DFT results

crystal; case; theory; remark; change in adsorption energy relative to the clean surface (positive = weaker binding) [eV]
CH3OH adsorbed on Ru(10-15) precovered with 1.8 (EtCp) per nm²; 1.69 nm² cell; optB88-vdW//rev-vdW-DF2; "the same calculation in rev-vdW-DF2 missed its lab check on clean surfaces; the clean surface's cell may differ in width"; 0.24